{"compound": "InAs", "space_group": "F-43m", "system": "under a constant hydrostatic pressure of 4 GPa, in shear on (111) along [11-2], other stresses relaxed, stress and strain counted from the hydrostatic state", "method": "r2SCAN meta-GGA", "strain normal to the plane (at 1.4% shear strain) [%]": 0.0, "strain normal to the plane (at 3.5% shear strain) [%]": 0.0, "strain normal to the plane (at 7% shear strain) [%]": 0.0, "strain normal to the plane (at 10.5% shear strain) [%]": 0.0, "strain normal to the plane (at 14% shear strain) [%]": -0.1, "strain normal to the plane (at 17.5% shear strain) [%]": -0.3}